DFT results

1. perovskite KTaO3: SCAN electron effective mass m* 0.41 m₀ [measured: electron mass 0.69 m_e (perovskite)]
2. ordered CdI1.5Cl0.5 in R-3m, +0.8% biaxial strain in the (0001) plane: PBE+D3(BJ) electron effective mass m* 0.46 m₀
3. ordered Mo0.75W0.25S2 in Imm2, +0.5% biaxial strain in the (010) plane: GFN1-xTB (tight binding) (remark: doubtful: it relaxed to a cell whose proportions differ from the given one's by over 8%) electron effective mass m* 0.81 m₀
4. ZnSiO3 in R32: DFT (r2SCAN) electron effective mass m* 0.33 m₀
5. CdZnSc4O8 in F-43m: DFT-PBE electron effective mass m* 0.40 m₀
6. Pb2AlNbO6 in Pmm2, +1.5% biaxial strain in the (001) plane: DFT (LDA) (remark: doubtful) electron effective mass m* 0.51 m₀
7. SrNiSi2O6 in C2/c: DFT-PBE (remark: doubtful) electron effective mass m* 2.71 m₀
8. InY3Al2N6 in P3m1: DFT-PBEsol electron effective mass m* 0.22 m₀
9. ordered Sc0.5In0.5N in P4/mmm, +1% uniaxial strain along [110]: DFT-PBEsol electron effective mass m* 0.11 m₀
10. ordered Ge0.0625Si0.9375 in P3m1, +2.4% shear strain between [0001] and [11-20]: GFN1-xTB (tight binding) (remark: doubtful: the gap is so narrow that the bands may be inverted) electron effective mass m* 0.33 m₀
11. delafossite CuTaN2 in R-3m, +1.6% biaxial strain in the (10-10) plane, other dimensions held: GLLB-SC (remark: doubtful) electron effective mass m* 0.49 m₀
12. YSc2InN4 in Pmm2, +1% biaxial strain in the (001) plane: DFT-PBEsol electron effective mass m* 0.26 m₀